First-principles data

We ran r²SCAN on cubic ZrCu2Hg [Fm-3m, #225] and found that its formation energy is -0.16 eV per atom.

We ran GGA-PBEsol on trigonal ZnNiSb2 [P-3m1, #164] (fixed AuNiSb2 cell) and found that its resistivity from phonons at 300 K (in the basal plane) is 17.92 μΩ cm, its resistivity from phonons at 300 K (along c) is 21.16 μΩ cm, its electron-phonon coupling constant λ is 0.459 and its electrons' mean free path at 300 K is 7.736 nm.

We ran r²SCAN on orthorhombic CoNi5 [Cmmm, #65] and found that its magnetic moment is 0.93 μB per atom.

We ran GGA-PBEsol on tetragonal NaAgCl2 [P-4m2, #115] and found that its density is 3.092 g/cm³, its mean distance to the nearest neighbour is 2.582 Å and its mean distance from Na to its 4 nearest neighbours is 2.662 Å.

When trigonal Ga5B3N6As2 [P3m1, #156] is calculated with GGA-PBEsol, the lowest optical phonon at the zone centre (negative if imaginary) is 27.75 cm⁻¹.

When rhombohedral CsKGaInCl6 [R3, #146] is calculated with GGA-PBEsol, the elastic constant C13 is 16.23 GPa, the elastic constant C33 is 25.92 GPa, the elastic constant C44 is 8.79 GPa, the Poisson's ratio (Hill average) is 0.364, the longitudinal speed of sound in a polycrystal is 3.003 km/s and the transverse speed of sound in a polycrystal is 1.390 km/s.

We ran SCAN on trigonal SrAg2S2 [P-3m1, #164] and found that its formation energy is -1.05 eV per atom.

When hexagonal LaIrZn [P-6m2, #187] (under uniaxial strain of +2.4% in the [1-100] direction, other dimensions fixed) is calculated with HSE, the lowest optical phonon at the zone centre (negative if imaginary) is 60.44 cm⁻¹.

We ran vdW-DF2 on cubic CSe2 [Pa-3, #205] and found that its formation energy is 0.51 eV per atom.

We ran GGA-PBEsol on tetragonal TiCu2Co2 [I4/mmm, #139] and found that its lowest optical phonon at the zone centre (negative if imaginary) is 157.3 cm⁻¹.

We ran PET-OMat-S (machine-learned potential) on Sc4BiSb3S4 [I4mm] (remark: without LO-TO splitting) and found that its highest zone-center phonon is 292 cm⁻¹.

When orthorhombic HfNb2Mo3 [Cmmm, #65] is calculated with GGA-PBEsol, the elastic Debye temperature is 300.7 K.